A nearest-neighbor Si_Hf–Sc_Hf pair in polar orthorhombic HfO2 (Pca21) (charge 0, spin 1/2, about C1 symmetry, nucleus: Hf with 7 O at 2.05 to 2.37 Å, 3.57 Å from the atom with the most spin) was studied in DD-PBE0 on HSE06 geometries (remark: a lower, rearranged state exists; the electron may be partly the host's own; the isotropic part lacks core polarization), where its isotropic ¹⁷⁷Hf hyperfine coupling a equals -4.18 MHz and its axial ¹⁷⁷Hf hyperfine coupling b (A∥ = a + 2b) equals 0.13 MHz.